compound & case & functional & remark & result \\
\hline
O interstitial near the amorphous HfO$_2$/amorphous In$_2$O$_3$ interface & 2.5 Å from interface 1 in a-HfO$_2$, coordinated by 2 Hf and 1 O in the +2 charge state and by 3 Hf in the -2 charge state & HSE06 & one site in one model; includes a wider rearrangement of the stack; the defect moves or rebonds away from this site; not converged with the cell's size; its depth differs with its charge; this method missed its lab check & effective electron correlation energy, U_eff, of the defect in charge state -1 -1.66 eV \\
O interstitial near the polar-face interfaces of SiO$_2$ on 4H-SiC, model 3 & SiO$_2$/4H-SiC(0001) Si-face interface 1, 2.8 Å into the amorphous SiO$_2$, neighbours 2 Si at q = 0 and 2 Si at q = -2 & HSE06 & one site in one model; the defect moves or rebonds away from this site; this method missed its lab check & effective electron correlation energy, U_eff, of the defect in charge state -1 0.62 eV \\
interstitial O atom near the interface of a Si$_4$O$_5$N$_2$ layer on Si(001) & distance to interface 1 = 0.1 Å, in a-Si$_4$O$_5$N$_2$, CN(Si) = 2 at q = 0, CN(Si) = 2 at q = -2 & HISS & one site in one model; its rebonding leaves an atom further out short of a bond; the same calculation in HSE06 missed its lab check & effective electron correlation energy, U_eff, of the defect in charge state -1 -3.32 eV \\
an N vacancy near the interface of Al2O3 on Al0.25Ga0.75N(0001) & 6.1 Å into the Al0.25Ga0.75N from interface 2, the N face, (000-1), of Al0.25Ga0.75N against Al2O3, at a site bonded to 1 Al + 3 Ga & HSE06 & one site in one model; this method missed its lab check & effective electron correlation energy, U_eff, of the defect in charge state +2 -0.19 eV; effective electron correlation energy, U_eff, of the defect in charge state +1 2.68 eV; effective electron correlation energy, U_eff, of the defect in charge state 0 0.19 eV \\
N_O point defect close to the interface of amorphous HfO$_2$ on amorphous InGaZn$_4$O$_7$ & a-InGaZn$_4$O$_7$ side, 4.0 Å from interface 2, local coordination 1 Ga + 2 Zn & HSE06 & one site in one model; not converged with the cell's size; this method missed its lab check & effective electron correlation energy, U_eff, of the defect in charge state +2 1.23 eV; effective electron correlation energy, U_eff, of the defect in charge state +1 -0.33 eV; effective electron correlation energy, U_eff, of the defect in charge state 0 0.24 eV \\
silicon vacancy near the interface of ZrO$_2$/SiO$_2$ on the (001) surface of Si & site coordinated to 4 Si in the Si layer, 7.2 Å below its upper (001) interface with SiO$_2$ (interface 1) & HISS & one site in one model; a nearby site is lower; a lower state of another sort isn't counted; the defect moves or rebonds away from this site; the same calculation in HSE06 missed its lab check & effective electron correlation energy, U_eff, of the defect in charge state 0 0.10 eV \\
V_O near the orthorhombic HfO$_2$(100)/amorphous SiO$_2$ interface & z = 4.4 Å into a-SiO$_2$ (z = 0 at interface 1), bonding neighbors: 2 Si & r2SCAN & one site in one model; not converged with the cell's size; the same calculation in HSE06 missed its lab check & effective electron correlation energy, U_eff, of the defect in charge state +1 0.03 eV \\
interstitial H near the Al$_2$SiO$_5$/GaN(0001) interface & in a-Al$_2$SiO$_5$, 5.0 Å from interface 1 with the Ga face (0001) of GaN, relaxed with 1 O bond(s) at charge +1 and 1 Si bond(s) at charge -1 & TASK & one site in one model; the H stays a proton, with its electrons on the stack's own atoms; the same calculation in HSE06 missed its lab check & effective electron correlation energy, U_eff, of the defect in charge state 0 -4.17 eV \\
O_i near the SiO$_2$/Si$_{0.75}$Ge$_{0.25}$(001) interface, Si$_{0.75}$Ge$_{0.25}$ coherently strained to Si & 0.8 Å into the Si$_{0.75}$Ge$_{0.25}$ from interface 2, 2 Si neighbours at charge 0, 2 Si at charge -2 & HISS & one site in one model; its rebonding leaves an atom further out short of a bond; the same calculation in HSE06 missed its lab check & effective electron correlation energy, U_eff, of the defect in charge state -1 -3.99 eV \\
near-interface nitrogen vacancy in a-Al$_2$O$_3$/a-Si$_3$N$_4$ & z = 5.2 Å into a-Si$_3$N$_4$ (z = 0 at interface 2), bonding neighbors: 3 Si & HISS & one site in one model; the same calculation in HSE06 missed its lab check & effective electron correlation energy, U_eff, of the defect in charge state +1 2.33 eV; effective electron correlation energy, U_eff, of the defect in charge state 0 -0.28 eV; effective electron correlation energy, U_eff, of the defect in charge state -1 1.09 eV \\
N_O point defect close to the interface of amorphous Al$_2$O$_3$ on amorphous InGa$_3$Zn$_2$O$_8$ & a-InGa$_3$Zn$_2$O$_8$ side, 2.5 Å from interface 1, local coordination 2 Ga + 2 Zn & HSE06 & one site in one model; includes a wider rearrangement of the stack; this method missed its lab check & effective electron correlation energy, U_eff, of the defect in charge state 0 -0.36 eV \\
O interstitial near the amorphous SiO$_2$/amorphous InGaZnO$_4$ interface & 3.7 Å inside a-InGaZnO$_4$ from interface 1, coordinated by 1 O (q = +2) or by 2 Ga and 1 In (q = -2) & r2SCAN & one site in one model; includes a wider rearrangement of the stack; the defect moves or rebonds away from this site; not converged with the cell's size; its depth differs with its charge; the same calculation in HSE06 missed its lab check & effective electron correlation energy, U_eff, of the defect in charge state +1 0.72 eV; effective electron correlation energy, U_eff, of the defect in charge state -1 -0.33 eV \\